[HSE06] m-HfO2(001)/a-SiO2 heterostructure, O atom (bonded to 2 Si at 1.60 to 1.61 Å with an angle of 138°; 5.3 Å from the defect's centre; 4.5 Å into the amorphous SiO2 from the interface) at an O vacancy (charge 0; 2.0 Å into the amorphous SiO2 from the interface) in a stack (remark: one small model of the interface): oxygen partial atomic charge (IAO scheme, ground state) = -0.93 e